Simulation summary

| Formula | Functional | Remark | Ehrlich–Schwoebel barrier for exchange (step-descent saddle energy minus terrace saddle energy) [eV] |
|---|---|---|---|
| single Rh adatom at an Sn-substituted A-type step of Rh(111), with every second edge atom replaced by Sn | PBEsol | the same calculation in r2SCAN+rVV10 missed its lab check on barriers; the added element's arrangement is assumed | 0.024 |